Simulation summary

According to G0W0@r²SCAN, Li4Al3NbO8 [R3m] (gap: G0W0) has a minimum vertical gap from one-shot GW before the excitonic correction of 3.25 eV.

At the G0W0@r²SCAN level, Ba4YBi2TaO12 [P2/m] shows a minimum vertical gap from one-shot GW before the excitonic correction of 2.36 eV.

According to G0W0@r²SCAN, Dy4Mg2ZrGeO12 [P-1] (gap: G0W0) (remark: 4f levels left out) has a minimum vertical gap from one-shot GW before the excitonic correction of 7.04 eV.

At the G0W0@r²SCAN level, Na2MgZrS4 [P2/m] (gap: G0W0) shows a minimum vertical gap from one-shot GW before the excitonic correction of 2.56 eV.

At the G0W0@r²SCAN level, Rb7Na3Er4(IO3)F21 [R3] (remark: 4f levels left out) shows a minimum vertical gap from one-shot GW before the excitonic correction of 8.31 eV.

At the G0W0@r²SCAN level, Ba2HfTiO6 [P4/mmm] (gap: G0W0) shows a minimum vertical gap from one-shot GW before the excitonic correction of 3.81 eV.

At the G0W0@r²SCAN level, BiHfTi2O8 [P-42m] (gap: G0W0) shows a minimum vertical gap from one-shot GW before the excitonic correction of 1.56 eV.

At the G0W0@r²SCAN level, Sb2O2(SO4) [C2/c] (gap: G0W0) shows a minimum vertical gap from one-shot GW before the excitonic correction of 5.41 eV.

According to G0W0@r²SCAN, K9Na3HgBe5F24 [R3] (gap: G0W0) (remark: may be a smaller cell's indirect gap) has a minimum vertical gap from one-shot GW before the excitonic correction of 8.89 eV.

At the G0W0@r²SCAN level, K2MoO4 [C2/m] (gap: G0W0) shows a minimum vertical gap from one-shot GW before the excitonic correction of 7.60 eV.

According to G0W0@r²SCAN, Mg6NbO8 [Cmme] (gap: G0W0) has a minimum vertical gap from one-shot GW before the excitonic correction of 2.38 eV.

At the G0W0@r²SCAN level, KMgI3 [Pnma] shows a minimum vertical gap from one-shot GW before the excitonic correction of 5.39 eV.

According to G0W0@r²SCAN, Ba2SbF7 [P2_1/c] (gap: G0W0) has a minimum vertical gap from one-shot GW before the excitonic correction of 7.46 eV.